Computed values

a free-standing (011) slab of nonpolar orthorhombic (Pbcn) ZrO<sub>2</sub> with 8 cation layers (hkl relative to a 5.0 Å × 5.6 Å × 5.2 Å cell, unpassivated) was studied in r²SCAN+rVV10 (remark: this method missed its lab check; the Pbcn crystal isn't quite a minimum; it may have no barrier to the lower form; only metastable), where its relative change in interlayer spacing from the bulk value for cation layers 1 and 2 (layer 1 at the surface, mean of the two faces) equals -3.8 %, its relative change in interlayer spacing from the bulk value for cation layers 2 and 3 (layer 1 at the surface, mean of the two faces) equals -13.1 %, its relative change in interlayer spacing from the bulk value for cation layers 3 and 4 (layer 1 at the surface, mean of the two faces) equals -3.4 % and its relative change in interlayer spacing from the bulk value for cation layers 4 and 5 (layer 1 at the surface, mean of the two faces) equals -4.2 %.

Within r²SCAN+rVV10//rev-vdW-DF2, the reaction Mo(PhEt)2* → Mo(PhEt)* + PhEt* on Mo(111) (PhEt: ethylbenzene) (remark: the same calculation in rev-vdW-DF2 missed its lab check) is found to have an apparent activation energy relative to the gas-phase reactant of -2.81 eV.

Within PBEsol, the band of the symmetric Hf-N stretch of N bonded to two C and Hf (mixed with the rock of CH3 bonded to N; symmetric N-C stretch of CH3 bonded to N; one mode per cell) at the reacting site after the step O-H* + Hf(NMe2)4 → O-Hf(NMe2)3* + HNMe2 on Si<sub>0.5</sub>Ge<sub>0.5</sub>(100) with each dimer bearing OH at its Si end and H at its Ge end, on alternating sides from dimer to dimer along the row (A<sub>cell</sub> = 1.2 nm²) (remark: one random arrangement of the alloy; the product may have lower forms) is found to have a harmonic vibrational frequency of 521 cm-1.

A C atom (in C5H5MgO3; bonded to H and 2 C; C-C 1.34 to 1.49 Å) of the adsorbed product of the step O-Mg(C5H5)* + O3 → O-Mg(C5H5O3)* (earlier: MgCp2 binds at O-H and loses Cp as CpH) on (101) face of alpha-cristobalite SiO<sub>2</sub> carrying 4.9 hydroxyls per square nanometre as single silanols (coverage = 0.61/nm2) was studied in r²SCAN+rVV10 (remark: the product may have lower forms), where its bond length d(C-H) equals 1.08 Å and its height above the topmost non-hydrogen atom of the adsorbate-free surface equals 2.9 Å.